First-principles data

We ran r2SCAN on Co9HfNb2 (R-3m) and found that its mass per unit volume is 9.68 g/cc.

When Ag2BaSb2 (I4/mmm) is calculated with r²SCAN+rVV10, the mass per unit volume is 7.28 g/cc.